Calculated properties

We ran ωB97M-V//ωB97X-D3(BJ) on gaseous CoCp(PMe3) (name: (cyclopentadienyl)(trimethylphosphine)cobalt) and found that its ground-state spin multiplicity is 3.
When gaseous CoO(CH2CHCH2)(CO)2 is calculated with ωB97M-V//ωB97X-D3(BJ) (remark: a species has a lower, rearranged form), the ground-state spin multiplicity is 3.
When gaseous NiF2 is calculated with ωB97M-V//ωB97X-D3(BJ), the ground-state spin multiplicity is 3.
We ran ωB97M-V//ωB97X-D3(BJ) on gaseous Mo(HCOO)CpCl2 and found that its ground-state spin multiplicity is 3.
When gaseous W(CH3N(CH3)NH)Br4 is calculated with ωB97M-V//ωB97X-D3(BJ), the ground-state spin multiplicity is 2.
When gaseous GaMe2(PH3)⁻ (in loosely held pieces, anion of: dimethyl(phosphine)gallium) is calculated with ωB97M-V//ωB97X-D3(BJ), the ground-state spin multiplicity is 1.
We ran ωB97M-V//ωB97X-D3(BJ) on gaseous RuCl2F2 and found that its ground-state spin multiplicity is 5.
When gaseous MnCp(CO)(SMe2)⁺ (cation of: carbonyl(cyclopentadienyl)(dimethyl sulfide)manganese) is calculated with ωB97M-V//ωB97X-D3(BJ) (remark: a ground state's spin is unsure), the ground-state spin multiplicity is 6.
When gaseous Mo(CH3O)Br3 is calculated with ωB97M-V//ωB97X-D3(BJ), the ground-state spin multiplicity is 3.